Computed values

ordered CuMnAs₀.₅Sb₀.₅ in P4mm | DFT (LDA) (remark: not the ground state) | density of states within about 0.4 eV of the Fermi level 0.658 states/eV per atom | spin polarisation near the Fermi level -36.61 % | largest spin moment on one atom 3.459 μB
ordered Ge₀.₅Si₀.₅O₂ in C222₁, (110) slab, 5.1 Å film | hybrid DFT (HSE06) | electron affinity 3.83 eV
Hf3C2N in C2/m, (100) surface, 20.5 Å film | DFT (PBE) | work function 2.82 eV
GeAsSe, gallium substituting for germanium (site 1 of 2) in a sheet, 25% Ga | hybrid DFT (HSE06) (remark: doubtful: a missing or small moment may come from starting with too little spin, or none) | work function 5.95 eV
ZrTi in C2/m | LAK (remark: doubtful: it includes the strain energy of another functional's geometry) | formation energy 0.09 eV/atom
FeCo2Ni5 in Pm | DFT (PBE) | net magnetic moment 1.14 μB/atom
ordered Hf₀.₂₅Ti₀.₂₅Zr₀.₅O₂ in P1 | DFT (LDA) | formation energy -3.80 eV/atom
Ta₅B₆ in Cmmm | DFT (LDA) | density of states within about 0.4 eV of the Fermi level 0.251 states/eV per atom
ordered Nb₀.₅Ta₀.₅TiSi₂ in Pmmm | DFT (r2SCAN) | density of states within about 0.4 eV of the Fermi level 0.454 states/eV per atom
NiZnInBi in P3m1, (112̄0) slab, 6.4 Å film | MACE-MPA-0 (machine-learned potential) | surface energy 0.59 J/m2
NiCuSi in F-43m, neutral Cu vacancy, 24-atom cell | DFT (PBEsol) | density of states within about 0.4 eV of the Fermi level 0.455 states/eV per atom
ordered Ga₀.₂₅Al₀.₇₅As in R3m, (112̄0) slab, 6.0 Å film | DFT (LDA) | electron affinity 5.24 eV
GaVGe2 in P3m1, (11-20) surface, 6.2 Å film | DFT (PBEsol) (remark: doubtful: the cell's symmetry or starting geometry may have kept it from a lower structure) | work function 4.44 eV
ZrSi2 in Cmcm, (001) surface, 9.1 Å film | PBE+rVV10L | density of states within about 0.2 eV of the Fermi level 0.325 states/eV per atom
alpha-moly disilicide in I4/mmm, (001) slab, 11.7 Å film | DFT (PBE) (remark: doubtful: it includes the strain energy of another functional's geometry) | surface energy 2.35 J/m2
ordered GaTe₀.₅Se₀.₅, free-standing 2D crystal | PBE+D4 (remark: doubtful: it includes the strain energy of another functional's geometry) | formation energy -0.31 eV/atom
smithsonite (ZnCO3) in R-3c | DFT (PBEsol) | mean electron effective mass 0.68 m_e
ordered Ge₀.₂₅Si₀.₇₅ in Pmc2₁, gallium substituting for germanium, 1 in 8 | DFT (LDA) | computed gap between filled and empty levels 0.000 eV
YRu₂Si₂ in I4/mmm, calcium substituting for yttrium, 1 in 5 | r2SCAN+SOC (remark: doubtful: it includes the strain energy of another functional's geometry) | substitution energy 1.09 eV
WSTe in Cm, free-standing 2D crystal, 2 layers | DFT (LDA) (remark: doubtful) | ionization energy 5.56 eV
ordered ZrTa₀.₅Nb₀.₅N₂ in Pmm2, bismuth substituting for niobium, 1 in 4 | PET-OMAD-S (machine-learned potential) | substitution energy 6.21 eV
rock-salt TiN in Fm-3m, (110) surface, 10.3 Å film | MEAM (force field) | surface energy 2.47 J/m2
ordered ZnS₀.₈Te₀.₂ in I4̄m2, (100) slab, 5.8 Å film | DFT (LDA) | mean distance to the nearest neighbour 2.287 Å | distance between the film's outermost nuclei 4.624 Å | shortest distance between two atoms 2.245 Å
Y2ZnCu in Fm-3m | DFT (PBEsol) | density of states within about 0.4 eV of the Fermi level 0.833 states/eV per atom | energy of mixing from YZn and YCu in the Pm-3m structure 17.69 meV/atom
MnP-type nickel monosilicide in Pnma, (001) slab, 11.0 Å film | DFT (PBEsol) | work function 4.47 eV; vs experiment: NiSi (Pnma): work function 4.84 eV
GaAlSe₃ in Cc, (010) slab, 6.8 Å film | DFT (PBE) | mean distance to the nearest neighbour 2.410 Å | distance between the film's outermost nuclei 4.375 Å | shortest distance between two atoms 2.378 Å
Mg4Zn3O7 in C2/m | DFT (r2SCAN) | shortest distance between two atoms 2.089 Å
Th2Cu, (101) film, about 9 Å thick, with Au for the outermost Cu | DFT (LDA) | density of states within about 0.2 eV of the Fermi level 1.308 states/eV per atom
In2SeS in Pmn21 | PET-MAD-S 1.6+D3(BJ) (machine-learned potential) | shear modulus (Hill average) 20.74 GPa | Young's modulus (Hill average) 51.54 GPa | highest zone-centre vibration of the computed cell 311.6 cm⁻¹ | energy of mixing from InS and InSe in the Pnnm structure 6.756 meV/atom | Poisson's ratio (Hill average) 0.242 | longitudinal speed of sound in a polycrystal 3.299 km/s
ordered PbZr₀.₅Ti₀.₅O₃ in Pmm2, neutral vacant oxygen site (next to 1 Zr), 30-atom cell, from the pure elements | DFT (r2SCAN) (remark: doubtful: it includes the strain energy of another functional's geometry) | formation energy 5.51 eV
ordered CdS₀.₂₅Se₀.₂₅Te₀.₅ in Pm | rev-vdW-DF2 | computed gap between filled and empty levels 0.043 eV
Pd₅Cu₂ in C2/m, (100) slab, 5.5 Å film | DFT (LDA) | computed band gap 0.00 eV